First-principles data

Q: What does r2SCAN meta-GGA give for a neutral Si-on-Ge antisite (next to 1 Pb and 3 Si) in PbSiGe2 (space group P3m1) (32-atom cell)?
A: The N(E) within ~0.4 eV of EF is 0.117 states/eV per atom.

Task: estimate the DFT-LDA result for Y incorporated on the Sr sublattice (YSr) in tetragonal SrZrB₄C₄ (space group P4/m, no. 83) (1 in 4).
Answer: N(E) within ~0.4 eV of EF 0.129 states/eV per atom

Task: estimate the DFT (PBEsol) result for orthorhombic Al₃GaAs₂N₂ (space group Fmm2, no. 42).
Answer: N(E) within ~0.4 eV of EF 0.162 states/eV per atom and energy of mixing ΔE_mix (reference states: Ga₂AsN and Al₂AsN, both in space group P4̄m2) -2.963 meV atom⁻¹

Q: What does DFT (PBE) give for rubidium at the potassium position in KAu4Sn2 (space group I4/mcm) (1 of 4 replaced) (remark: doubtful)?
A: The N(E) within ~0.4 eV of EF is 0.337 states/eV per atom.

Task: estimate the PBE+D3(BJ) result for trigonal GaAlSbP (space group P3m1, no. 156).
Answer: N(E) within ~0.4 eV of EF 0.073 states/eV per atom

Q: What does DFT (PBEsol) give for neutral B at an interstitial site (Bᵢ) in tetragonal Ag₂CuAl₉ (space group P4/mmm, no. 123) (24-atom cell) (remark: doubtful)?
A: The N(E) within ~0.4 eV of EF is 0.350 states/eV per atom.

Task: estimate the WC result for triclinic Ge₅C (space group P1̄, no. 2).
Answer: N(E) within ~0.4 eV of EF 0.100 states/eV per atom

Q: What does r2SCAN meta-GGA give for monoclinic ZrTi₅N₆ (space group C2/m, no. 12)?
A: The N(E) within ~0.4 eV of EF is 0.394 states/eV per atom.

Q: What does rev-vdW-DF2 give for Zr incorporated on the W sublattice (ZrW) (site 3 of 4) in orthorhombic ordered W₀.₅Mo₀.₅ (space group Pmm2, no. 25) (1 in 16)?
A: The N(E) within ~0.4 eV of EF is 0.510 states/eV per atom.

Q: What does r2SCAN meta-GGA give for ThSi2 (space group I41/amd)?
A: The N(E) within ~0.4 eV of EF is 0.639 states/eV per atom.

Q: What does DFT-LDA give for a neutral C-on-Si antisite in Si4GeC3 (space group P-43m) (32-atom cell) (remark: doubtful)?
A: The N(E) within ~0.4 eV of EF is 0.098 states/eV per atom.

Task: estimate the DFT (PBEsol) result for neutral O at an interstitial site (Oᵢ) in body-centered cubic Rb (32-atom cell).
Answer: N(E) within ~0.4 eV of EF 0.824 states/eV per atom